Simulation summary

With r2SCAN, we obtain for Sr2BeO3 (space group C2/c) (temperature: 300) a c-axis lattice thermal conductivity at 300 K from the Boltzmann transport equation with r2SCAN of 3.08 W/m-K.

When GaP (F-43m) is measured, the thermal conductivity is 110 W/(m K) (298 K, undoped). With r2SCAN, we obtain for zincblende gallium phosphide (space group F-43m) (temperature: 300, grain: 1) a c-axis lattice thermal conductivity at 300 K from the Boltzmann transport equation with r2SCAN of 101.93 W/m-K.

Calculations on Na4Ca2MgGe2N6 (space group C2/m) (temperature: 300) with r2SCAN yield a c-axis lattice thermal conductivity at 300 K from the Boltzmann transport equation with r2SCAN of 5.10 W/m-K.

Calculations on Cu2BeSnS4 (space group I-4) (temperature: 300) with r2SCAN+rVV10 yield a c-axis lattice thermal conductivity at 300 K from the Boltzmann transport equation with r2SCAN of 7.46 W/m-K.

With r2SCAN, we obtain for lanthanum scandium oxide (La3ScO6) (space group Ia-3) (temperature: 300) a c-axis lattice thermal conductivity at 300 K from the Boltzmann transport equation with r2SCAN of 2.64 W/m-K.